Calculations on FrRu2P2 (I4/mmm) with r2SCAN yield a density ρ of 6.85 g/cm3, an E_hull (compound itself excluded from the hull) of -85 meV per atom and a N(E_F) of 0.45 per eV per atom. Calculations on double perovskite barium yttrium tantalate (Fm-3m) with r2SCAN yield a density ρ of 7.03 g/cm3, an E_hull (compound itself excluded from the hull) of -84 meV per atom and a cohesive energy per atom of 6.80 eV/atom. With r2SCAN, we obtain for Sc12V8C19 (P2/m) a density ρ of 4.41 g/cm3, an E_hull (compound itself excluded from the hull) of 9 meV per atom, a cohesive energy per atom of 6.55 eV/atom and a N(E_F) of 0.31 per eV per atom. With r2SCAN+rVV10, we obtain for Na2CuSbTe3 (P213) a density ρ of 4.85 g/cm3, an E_hull (compound itself excluded from the hull) of 66 meV per atom and a cohesive energy per atom of 2.88 eV/atom.